Simulation summary

Calculations on a neutral O interstitial defect (Oᵢ) in dhcp Cu (36 atoms/cell) with rSCAN yield a DOS within ~0.4 eV of EF of 0.268 states/eV per atom.